Within DFT (r2SCAN), orthorhombic Ba4Pt3Ga in No. 25 is found to have a reflectance at 450 nm of 41 %, a reflectance at 550 nm of 42 %, a reflectance at 633 nm of 44 % and a reflectance at 650 nm of 44 %.
Sc2HfRh9 in P4/mmm was studied in DFT (r2SCAN), where its reflectance at 450 nm equals 48 %, its reflectance at 550 nm equals 69 %, its reflectance at 633 nm equals 74 % and its reflectance at 650 nm equals 75 %.
tetragonal Ti2CuZn in No. 123 was studied in DFT (r2SCAN), where its reflectance at 450 nm equals 49 %, its reflectance at 550 nm equals 50 %, its reflectance at 633 nm equals 54 % and its reflectance at 650 nm equals 55 %.
Within DFT (r2SCAN), orthorhombic YScPt2 in No. 38 is found to have a reflectance at 450 nm of 48 %, a reflectance at 550 nm of 52 %, a reflectance at 633 nm of 48 % and a reflectance at 650 nm of 46 %.
Within r2SCAN+rVV10, AuSn3P in P21/m is found to have a reflectance at 450 nm of 57 %, a reflectance at 550 nm of 57 %, a reflectance at 633 nm of 62 % and a reflectance at 650 nm of 62 %.
Within DFT (r2SCAN), tetragonal ZrP2 (zirconium diphosphide) in No. 129 is found to have a reflectance at 450 nm of 51 %, a reflectance at 550 nm of 57 %, a reflectance at 633 nm of 51 % and a reflectance at 650 nm of 50 %.
hexagonal Ti3RhPdIn3 in No. 174 was studied in DFT (r2SCAN), where its reflectance at 450 nm equals 48 %, its reflectance at 550 nm equals 54 %, its reflectance at 633 nm equals 55 % and its reflectance at 650 nm equals 56 %.
Rh2PdIn3 in P-3m1 was studied in DFT (r2SCAN), where its reflectance at 450 nm equals 36 %, its reflectance at 550 nm equals 43 %, its reflectance at 633 nm equals 48 % and its reflectance at 650 nm equals 48 %.
Within DFT (r2SCAN), monoclinic Ac3Al4Sn2 in No. 12 is found to have a reflectance at 450 nm of 49 %, a reflectance at 550 nm of 47 %, a reflectance at 633 nm of 54 % and a reflectance at 650 nm of 55 %.
Within DFT (r2SCAN), Ce3Ni2B2N3 in I4/mmm is found to have a reflectance at 450 nm of 38 %, a reflectance at 550 nm of 41 %, a reflectance at 633 nm of 39 % and a reflectance at 650 nm of 40 %.
rhombohedral Zr3RuS6 in No. 148 was studied in DFT (r2SCAN), where its reflectance at 450 nm equals 30 %, its reflectance at 550 nm equals 29 %, its reflectance at 633 nm equals 30 % and its reflectance at 650 nm equals 31 %.
Within DFT (r2SCAN), tetragonal YPt7Bi2P2 in No. 139 is found to have a reflectance at 450 nm of 59 %, a reflectance at 550 nm of 60 %, a reflectance at 633 nm of 58 % and a reflectance at 650 nm of 59 %.